{"formula": "Pca2_1 HfO2 (100) with a Pnma NiSi (001) overlayer", "xc": "r2SCAN+rVV10", "remark": "this method failed a lab check: work of separation", "work of separation per unit area [J m⁻²]": 1.62}
{"formula": "Fm-3m Mg2Sn (111) with an I222 Ag2BaSnSe4 (010) overlayer", "xc": "r2SCAN+rVV10", "work of separation per unit area [J m⁻²]": 0.42, "shortest interatomic distance across the interface [Å]": 2.62, "interface dipole potential step ΔV [eV]": 0.92}
{"formula": "P21/m HfS3(001) on C2/c LiTa3O8(110)", "xc": "r2SCAN+rVV10", "work of separation per unit area [J m⁻²]": 0.26, "shortest interatomic distance across the interface [Å]": 2.55, "interface dipole potential step ΔV [eV]": -0.04}
{"formula": "R-3m Y2C(0001) on F-43m CdTe(110)", "xc": "r2SCAN+rVV10", "remark": "this method failed a lab check: work of separation", "work of separation per unit area [J m⁻²]": 1.91}
{"formula": "F-43m AlSb (111)B with an I4/mcm BaTe2 (100) overlayer", "xc": "r2SCAN+rVV10", "work of separation per unit area [J m⁻²]": 1.07, "shortest interatomic distance across the interface [Å]": 2.61, "interface dipole potential step ΔV [eV]": -0.69}
{"formula": "P-3m1 MgI2 (0001) with a Pbcn W2C (101) overlayer", "xc": "r2SCAN+rVV10", "remark": "this method failed a lab check: work of separation", "work of separation per unit area [J m⁻²]": 0.53}
{"formula": "Pnma Ir2Si (001) with a P6_422 TaSi2 (10-10) overlayer", "xc": "r2SCAN+rVV10", "work of separation per unit area [J m⁻²]": 4.42, "shortest interatomic distance across the interface [Å]": 2.35, "work function of TaSi2 minus that of Ir2Si [eV]": -1.18}
{"formula": "C2/c Ta2O5 (100) with a Pnma TaVO5 (100) overlayer", "xc": "r2SCAN+rVV10", "work of separation per unit area [J m⁻²]": 0.24, "shortest interatomic distance across the interface [Å]": 2.23, "interface dipole potential step ΔV [eV]": -0.87}